First-principles data

1. rhombohedral WS2: DD-r²SCANH+SOC theoretical Eg (direct) 2.097 eV; vs experiment: smallest direct gap = 2.06 eV (3R, 77 K, A exciton transition energy, exciton binding not added)
2. Mo2RhIr (Pmmm, No. 47): r2SCAN electron-phonon coupling constant λ 0.383, electron MFP at room temperature 12.19 nm
3. RbSc2Cl7 (Cmmm), +1.5% biaxial strain in the (001) plane: r2SCAN maximum distance from Rb to its first-shell neighbors 3.496 Å, strain component in the direction normal to (001) -0.434 %
4. Ni4SiGe (Imma): r2SCAN average DOS within approximately ±0.4 eV of the Fermi level 0.293 states/eV per atom
5. NaGaAs (C2/m, No. 12), at 3 GPa: rSCAN V/N 21.7 Å³/atom
6. TiNb2 (Cmmm, No. 65): PET-MAD-S 1.6 (machine-learned potential) V/N 17.8 Å³/atom
7. InBiCl6 (P312, No. 149): BEEF-vdW bulk modulus K 12 GPa
8. MoNiCu2 (P4mm, No. 99): LDA theoretical electronic band gap 0.00 eV